First-principles data

Crystal & Space group & Case & Functional & O-O bond distance at the defect site [Å] \\
\hline
α-quartz SiO2 & P3221 & Ge on Si's site next to interstitial O, charge +2, C1 symmetry & HSE06 at r2SCAN's lattice & 1.201 \\